Simulation summary

[r2SCAN] tetragonal RbNaCu₂F₆ (P4/mmm, no. 123): calculated full band gap of the gapped spin channel = 4.14 eV
[r2SCAN] orthorhombic Ag₈MnSe₆ (Pmn2₁, no. 31): calculated full band gap of the gapped spin channel = 0.88 eV
[r2SCAN] SrPd2F11 (I4/mcm): calculated full band gap of the gapped spin channel = 1.87 eV
[r2SCAN+U] Tl2Cu3CrF12 (C2/m): calculated full band gap of the gapped spin channel = 1.44 eV
[r2SCAN+U] trigonal K₃Cu₂FeCl₉ (P-3m1, no. 164): calculated full band gap of the gapped spin channel = 0.57 eV
[r2SCAN+U] orthorhombic Ni₂AlO₄ (Imma, no. 74): calculated full band gap of the gapped spin channel = 3.04 eV
[r2SCAN+rVV10] Na2UPuSe4 (P2/m): calculated full band gap of the gapped spin channel = 2.96 eV
[r2SCAN+U+rVV10] monoclinic NaCu₂MnBr₆ (C2/c, no. 15): calculated full band gap of the gapped spin channel = 3.46 eV
[r2SCAN] rhombohedral Na₄Mn₃ZrSe₈ (R-3m, no. 166): calculated full band gap of the gapped spin channel = 1.55 eV
[r2SCAN] rhombohedral K₂LiZn₃F₁₂ (R-3m, no. 166): calculated full band gap of the gapped spin channel = 6.87 eV
[r2SCAN] Ca2ZnOsO6 (P21/c): calculated full band gap of the gapped spin channel = 2.04 eV
[r2SCAN] cubic VCrIrAl (F-43m, no. 216): calculated full band gap of the gapped spin channel = 0.66 eV
[r2SCAN] trigonal CuRhTeO₆ (P-31c, no. 163): calculated full band gap of the gapped spin channel = 2.47 eV
[r2SCAN] L21 Co₂CrAl: calculated full band gap of the gapped spin channel = 1.47 eV
[r2SCAN+rVV10] monoclinic Na₃PaNp₂Te₆ (C2/m, no. 12): calculated full band gap of the gapped spin channel = 2.12 eV
[r2SCAN] rhombohedral Li₄AmSb₂ (R-3m, no. 166): calculated full band gap of the gapped spin channel = 1.16 eV